When HgMg2TeSSe (space group Pm) is calculated with PBEsol, the average volume per atom is 27.9 Å³/atom.
We ran r2SCAN on NiPt₃S₄ (space group Fmmm) and found that its ΔE_f is -0.51 eV per atom.
When a two-dimensional (2D) nanosheet of MoTe₂ (space group P6₃mc) (3L) is calculated with r2SCAN+rVV10 (remark: doubtful), the ionization energy is 4.98 eV. Measurements on MoTe2 (P63/mmc) find an ionisation energy of 4.9 eV ((0001) face, photoemission).
We ran r2SCAN+SOC on Sb on the P site (Sb_P) in Ni₅InP (space group P4/mmm) (1-in-4 replacement) (remark: doubtful: the average over energy may be far from the value at the Fermi level itself, and can even change the other way) and found that its mean density of states in a window of roughly ±0.4 eV centred on E_F is 0.423 states/eV per atom.
We ran HSE06 on the (010) surface of SnS (space group P212121) (14.8 Å film) and found that its calculated minimum direct band gap is 1.625 eV. Measurements on bulk SnS (α, orthorhombic) find a smallest direct gap of 1.3 eV.
We ran PET-OMAD-S (machine-learned potential) on CuAgGeS3 (space group P1) and found that its energy of mixing ΔE_mix (reference states: Cu₂GeS₃ and Ag₂GeS₃, both in space group Imm2) is 0.643 meV/atom.
We ran HISS on RbCl₂ (space group I4/mmm) and found that its calculated minimum direct band gap is 4.891 eV.
When Ca₃STe₂(101̄0) (space group P6₃/mmc) (thickness t = 7.3 Å) is calculated with optPBE-vdW (remark: doubtful: the cells may differ in a second way, such as a distortion that only some of them made, so their differences needn't come from the stated change), the calculated minimum direct band gap is 0.563 eV.
When ScBiSe₃(100) (space group P2₁/m) (thickness t = 13.0 Å) is calculated with LDA, the electron affinity (EA) is 5.42 eV.
When Cs2KRbTe6 (space group Cm) is calculated with HSE06, the average volume per atom is 44.1 Å³/atom.
We ran PBEsol on Sn on the Ge site (Sn_Ge) (next to 6 Cu and 3 Rh) in CuRhGe (space group P6̄2m) (1-in-9 replacement) and found that its mean density of states in a window of roughly ±0.4 eV centred on E_F is 0.320 states/eV per atom.
We ran rVV10 on In3Bi2SbS6 (space group Cm) (remark: doubtful: the cell and its end members may not have kept one structure) and found that its energy of mixing ΔE_mix (reference states: InBiS₂ and InSbS₂, both in space group R3m) is -2.175 meV/atom.
We ran PBEsol on the (110) surface of CsUAuSe3 (space group Cmcm) (4.0 Å film) and found that its largest on-site spin moment is 1.972 μB, its mean density of states in a window of roughly ±0.2 eV centred on E_F is 1.211 states/eV per atom and its electron spin polarization in an energy window around E_F is 100 %.
We ran HSEsol on Ti2Ag (space group I4/mmm) and found that its mean density of states in a window of roughly ±0.4 eV centred on E_F is 0.415 states/eV per atom.
When hexagonal ScRuSi(101̄0) (thickness t = 17.8 Å) is calculated with HSE06 (remark: doubtful: it includes the strain energy of another functional's geometry), the surface energy γ is 2.42 J/m².
We ran HSE06+BSE on Zn₂HfSiO₆ (space group R3) and found that its n at 589 nm including e–h interaction is 2.088.
We ran MACE-MPA-0 (machine-learned potential) on Cs₂MnBr₆ (space group Fm3̄m) and found that its wavenumber of the lowest-lying optical phonon at the Brillouin zone centre (negative if imaginary) is 38.20 cm^-1.
When neutral interstitial H (Hᵢ) in Y₅SnTe₄ (space group I4/m) (30-atom supercell) is calculated with r2SCAN, the mean density of states in a window of roughly ±0.4 eV centred on E_F is 0.436 states/eV per atom.
We ran PBEsol on HfTi₂Si₂(101) (space group P4/mbm) (thickness t = 7.5 Å) and found that its work function is 3.81 eV.
We ran PBEsol on SrNi₂Ga₂ (space group P4/nmm) and found that its ΔE_f is -0.39 eV per atom.
When As on the Ge site (As_Ge) (next to 1 Ge and 3 Si) in SiGe (space group P2₁/m) (25% As substitution) is calculated with HSE06, the calculated largest energy gap near the Fermi level is 0.631 eV and the calculated energy separation between the highest filled and lowest empty states is 0.000 eV. When Si0.5Ge0.5 (alloy, amorphous) is measured, the optical gap is 1.43 eV (film, hydrogenated a-Si,Ge:H, about 50 at.% Ge, magnetron sputtered, Tauc plot).
When Cr substituting for Mn in MnGa2Se4 (space group I-4) (1 in 5) is calculated with r2SCAN, the net spin magnetisation per cell is 24 μB and the largest on-site spin moment is 4.443 μB.
When Ta₅Fe(110) (space group P4/mmm) (thickness t = 4.5 Å) is calculated with r2SCAN, the calculated band gap E_g is 0.00 eV.
When Ru on the Ir site (Ru_Ir) (site 1 of 2) in Ti₂MnIr₂NiAl₂ (space group P4̄m2) (1-in-8 replacement) is calculated with mBEEF, the mean density of states in a window of roughly ±0.4 eV centred on E_F is 0.431 states/eV per atom.